Calculated properties

Within GGA-PBE, AlCu (space group No. 12) is found to have a DOS within ~0.2 eV of E$_{F}$ of 0.306 states/eV per atom and an average Fermi velocity of 9.651 10⁵ m/s. TaMo (space group No. 65) was studied in PET-OMAD-S (machine-learned potential), where its volume per atom equals 16.4 Å³/atom. NbW$_{3}$S$_{8}$ (space group No. 187) was studied in GFN1-xTB (tight binding), where its bulk modulus B$_{0}$ equals 60 GPa. Within r2SCAN meta-GGA, HfMg (space group Cmcm) is found to have a DOS within ~0.2 eV of E$_{F}$ of 1.080 states/eV per atom and an average Fermi velocity of 2.709 10⁵ m/s. ordered Ga$_{0.5}$Al$_{0.5}$Bi (space group No. 160) was studied in PBE+D3, where its volume per atom equals 33.1 Å³/atom. Mo$_{3}$InTe$_{3}$ (space group No. 176) (+0.5% biaxial strain in the (11-20) plane) was studied in GGA-PBEsol, where its length of lattice vector a equals 9.345 Å, its lattice constant c equals 4.586 Å, its volumetric mass density equals 7.559 g/cm3, its average nearest-neighbor distance equals 2.824 Å, its shortest Te–X distance (X in the first shell) equals 2.794 Å and its maximum first-shell Te–neighbour separation r$_{max}$ equals 2.862 Å. Measurements on unstrained Mo3InTe3 (Tl2Mo6Se6 type, P63/m) find a = 9.326, c = 4.59 Å (powder, X-ray diffraction). Within GGA-PBEsol, LiFeS$_{2}$O$_{8}$ (space group No. 12) (-1.5% biaxial strain in the (100) plane) is found to have a maximum first-shell S–neighbour separation r$_{max}$ of 1.507 Å and a strain perpendicular to the (100) plane of 0.525 %. Within DFT-LDA, BaSr$_{2}$Zn$_{3}$O$_{6}$ (space group No. 5) is found to have a m$_{h}$* (harmonic average over directions) of 2.202 mₑ. Pb2ZrTiO6 (space group Fm-3m) (at 2.5 GPa) was studied in GGA-PBE, where its volume per atom equals 13.3 Å³/atom. Within PET-MAD-S 1.6 (machine-learned potential), ordered SnS$_{1.75}$Se$_{0.25}$ (space group No. 160) (-2.4% biaxial strain in the (10-10) plane, other dimensions held) is found to have a strain energy of 10.42 meV per atom and a half-trace of the in-plane stress tensor (compression negative) of -3.064 GPa. Within GGA-PBEsol, RuIn$_{3}$ (space group No. 136) (+3% uniaxial strain along [001]) (remark: doubtful: the gap is so narrow that the bands may be inverted) is found to have a m$_{e}$* of 0.67 mₑ. Within r2SCAN meta-GGA, HfSiTe (hafnium silicon telluride) (space group No. 129) (remark: doubtful) is found to have a DOS within ~0.2 eV of E$_{F}$ of 0.119 states/eV per atom.